Computed values

Within PBEsol, a rutile TiO2 supercell (16 formula units) containing 1 oxygen vacancy and 2 Al substituting for Ti (lowest arrangement found, (100) film at +1% biaxial strain, space group P1, the ideal rutile cell's axes, single domain at 0 K and fixed strain) (remark: the same calculation in r2SCAN+rVV10 missed its lab check; the rutile cell can't hold a distortion that may lower it; the cell is polar, so this may be a frozen ferroelectric's response; r2SCAN+rVV10 missed a lab check of how strain shifts anatase's soft mode; undoped rutile TiO2 comes out much too soft) is found to have an out-of-plane induced polarization at 1 MV/cm (softer sense) of 8.26 μC/cm² and a volumetric energy storage density (ESD) at 1 MV/cm across the film thickness in the softer bias polarity of 4.22 J/cm³. Within PBEsol, off-center Cl on Al's site in CuAl in C2/m (the 2d Al site, cell with β = 125°) (remark: not checked against measurements) is found to have a relative formation energy of Cl (most stable site = 0) under extreme Cu-rich conditions, at which a native defect forms at no energy cost of 0.37 eV, a relative formation energy of Cl (most stable site = 0) under extreme Al-rich conditions, at which a native defect forms at no energy cost of 1.13 eV and a ΔE_f relative to the most stable Cl site (midpoint chemical potentials) of 0.66 eV.